Calculated properties

[DFT (r2SCAN)] AuAg3Ta6 in Amm2: density ρ = 15.22 g/cc, avg. NN distance rNN = 2.810 Å, lattice parameter a = 4.760 Å, lattice parameter b = 4.759 Å, unit-cell edge length c = 15.47 Å, mean Ag–neighbor distance (14 nearest neighbors) = 3.028 Å